Computed values

[r²SCAN] ScLaSiH (space group I4/mmm): ρ(300 K) for 8 nm × 8 nm wire from r2SCAN = 45.2 micro-ohm cm